Calculated properties

HfTiVN₃ in P3m1, #156, at 8 gigapascals
functional: DFT-LDA
N(E) within ~0.2 eV of EF: 0.480 states/eV per atom